Simulation summary

When the point defect Ne(i) in Mo4N3 (Imm2, #44) is calculated with r2SCAN (remark: in a cell of 21 atoms), the binding energy for single-Ne insertion is -7.55 eV and the ΔV on adding one Ne atom is 15.2 Å3.